When rhombohedral AgAl7 (#166) is calculated with DFT-LDA, the DOS near EF (about ±0.4 eV) is 0.352 states/eV per atom.
We ran HSE on a neutral In vacancy in InNiSb (F-43m) (24-atom cell) (remark: doubtful) and found that its DOS near EF (about ±0.4 eV) is 0.320 states/eV per atom.
When a neutral Ni vacancy in Sr2NiCu (R3m) (28-atom cell) is calculated with GGA-PBEsol, the DOS near EF (about ±0.4 eV) is 0.692 states/eV per atom.
When trigonal FeCo8Ni3 (#162) is calculated with r2SCAN+rVV10, the DOS near EF (about ±0.4 eV) is 0.777 states/eV per atom, the electron spin polarization in an energy window around EF is -65.60 % and the maximum site-projected spin moment is 2.844 Bohr magnetons.
We ran AM05 on tetragonal NbRhPtPd (#119) and found that its DOS near EF (about ±0.4 eV) is 0.706 states/eV per atom.
When V substituting for Ti (site 3 of 3) in TiWCN (P3) (1 in 9) is calculated with GGA-PBEsol, the DOS near EF (about ±0.4 eV) is 0.335 states/eV per atom.
When a Ta_{Sc} center (3-fold site) in hexagonal Sc4InN3 (#194) (1 in 24) is calculated with GGA-PBEsol, the DOS near EF (about ±0.4 eV) is 0.264 states/eV per atom.
We ran r²SCAN on a Pb_{In} center (site 2 of 2) in trigonal Sc9In3N2 (#164) (1 in 6) and found that its DOS near EF (about ±0.4 eV) is 0.822 states/eV per atom.
We ran HSEsol on monoclinic Ti4Co2Al5 (#10) and found that its DOS near EF (about ±0.4 eV) is 0.337 states/eV per atom.
When monoclinic Fe3CoPt4Ni6 (#6) is calculated with r²SCAN, the DOS near EF (about ±0.4 eV) is 0.867 states/eV per atom, the electron spin polarization in an energy window around EF is -64.76 % and the maximum site-projected spin moment is 3.121 Bohr magnetons.
We ran r2SCAN+SOC on a V_{Zr}^× center in tetragonal ZrIr2In (#123) (32-atom cell) and found that its DOS near EF (about ±0.4 eV) is 0.344 states/eV per atom.
We ran HSE on Hf substituting for Ti (site 1 of 7) in Ti13Nb3 (Amm2) (1 in 26) and found that its DOS near EF (about ±0.4 eV) is 0.781 states/eV per atom.